First-principles data

At the r2SCAN level, the complex of substitutional Si_Mo with off-centre F_Mo in Mo (space group Im-3m) (cell with 108 lattice sites, actual separation 3.28 Å, nominal site separation 3.15 Å, 2 bridging host atoms, F 5-fold coordinated to Mo) shows a shortest F-Mo distance of 2.19 Å and a displacement of F off the lattice site of 1.04 Å.